Q: What does ωB97M-V/SMD//B3LYP-D4 give for the aqueous cleavage of the Ga-N bond of [Ga(OH)3-NH2]⁻ (a cluster model of GaN in an alkali) by F⁻ (3 further explicit waters, etchant at 1 mol/L, a path on which the metal first binds the new group) (remark: this method missed its lab check; continuum solvation is poor at so high a charge; the metal has fewer neighbors than in many solids, so may react far more easily than its film; the metal may hold too few waters; ωB97M-V's barriers on metals are below measured ones)?
A: The gas-phase ΔEel part of the activation Gibbs energy at 25 °C is 250.2 kJ/mol, the continuum solvation correction ΔΔG_solv to the free-energy barrier at 25 °C is -295.3 kJ/mol, the contribution of the zero-point energy change to the free energy of activation at 25 °C is 19.5 kJ/mol, the thermal enthalpy correction to ΔG‡ (excluding ZPE) at 25 °C is -7.4 kJ/mol and the entropic barrier −TΔS‡ at 25 °C is 72.8 kJ/mol.

Q: What does PBEsol ΔSCF on r2SCAN+rVV10 geometries give for a surface Pt atom (bonded to 9 Pt, and to C and Co of the adsorbate; 0.2 Å above the adsorbate-free surface's top heavy atom) beside the adsorbed product of the step Co(C5H5)(CO)* → Co(C5H5)* + CO* (earlier: CoCp(CO)2 dissociates at its bond to CO) on clean Pt(111) (coverage 0.94 × 10¹⁴ cm⁻²) (remark: its lab check passed, but had no case like this; the program warned about the relaxation's electronic state; the product may have lower forms)?
A: The Pt 4f7/2 binding energy (referenced to the Fermi level, calibrated to one measured line) is 71.34 eV and the binding energy offset of the platinum 4f7/2 photoemission peak from the substrate's own peak is 0.28 eV.

Q: What does HISS give for a C_{La} center in hexagonal La2O3 [P-3m1] (total spin moment of 1 μB in the -2 charge state and 2 μB in the -3 charge state, with a metastable structure in the -3 charge state) (remark: it has rearranged away from the named sites; one charge is never the lowest (negative U); the same atoms are lower as another defect; the host also self-traps holes; such values missed their lab check)?
A: The spectral width of the emission at T = 0 K (h⁺ capture, initial q = -3) is 0.46 eV.

Task: estimate the r2SCAN result for Fe_{Ga}-Vac_{N} in wurtzite GaN (ground-state configuration in each charge state) (remark: not checked against measurements).
Answer: relaxation volume for q = -1, EF at the VBM -5.5 Å3, defect relaxation volume in charge state -1 at EF = E_CBM -11.2 Å3, gradient of formation energy against tensile biaxial strain, (001) plane, charge -1, p-type limit (EF at VBM) 16 meV/% and strain coefficient of the formation energy for uniaxial stress along [100], tension positive, charge state q = -1, EF = VBM 5 meV/%

Task: estimate the RPBE result for a single W adatom on Al(111) with In in a quarter of its top layer (remark: not checked against measurements; the search for paths was incomplete; a lower route may have been missed; the adatom is metastable, as it's lower once it enters or rearranges the surface; a saddle lies slightly off the traced path; functionals disagree on its spin; the added element's arrangement is assumed).
Answer: ΔE_hop, easy direction 0.763 eV and surface exchange barrier 0.693 eV

Task: estimate the optB86b-vdW on r2SCAN geometries result for a Sb_{Rh} center in RhAl [Pm-3m] (rich limits from the elemental reference phases or the onset of spontaneous vacancy formation, neglecting secondary compound phases) (remark: not checked against measurements; may not be converged with the cell's size).
Answer: dissolution energy of Sb from bulk Sb (Rh-rich) 5.14 eV and dissolution energy of Sb from bulk Sb (Al-rich) 3.41 eV

Q: What does DD-PBE0 on HSE06 geometries give for Ca_{Al}-Cl_{O} in α-Al2O3 [R-3c] (charge +2, spin 1, about C1 symmetry, nucleus: Cl with 3 Al at 2.14 to 2.25 Å and 1 Ca at 2.50 Å, part of the defect, 6.03 Å from the atom with the most spin)?
A: The quadrupolar coupling constant CQ of chlorine-35 is -13.5 MHz and the net spin within the atom's Voronoi cell is 0.006 electrons.

Task: estimate the HISS result for a near-interface V_O–H defect in an a-SiO2/ML MoS2 stack (in the amorphous SiO2, 1.8 Å away from interface 1) (remark: one site in one model; shallow levels aren't counted; includes a wider rearrangement of the stack).
Answer: stable charge q (EF at the ML MoS2 VBM) 1 e and equilibrium charge state (EF at the 1L-MoS2 CBM) 0.00 e